When TiRuIrAl [F4̄3m, cubic] is calculated with DFT (r2SCAN), the mh* (harmonic average over directions) is 0.184 m_0.
When Sr₂Ni₂InSn₅ [Amm2, orthorhombic] is calculated with hybrid DFT (HSE06), the enthalpy of formation is -0.4 eV per atom.